crystal & case & theory & remark & Bader charge of the reacting Ga atom at the transition state [e] & Bader charge of the reacting As atom at the transition state [e] & Bader charge of the reacting Br atom at the transition state [e] & Bader charge of the reacting H atom at the transition state [e] \\
\hline
GaAs(110), with one OH on each top Ga and one H on each top As & etch step *AsH + HBr(g) → Br (on 1 Ga) + *AsH-H (HBr splitting its H-Br bond), 1.35 nm² cell & r2SCAN+rVV10 & the saddle may be that of another motion; the surface is metastable, as it has a lower form & 0.73 & -0.21 & -0.10 & 0.10 \\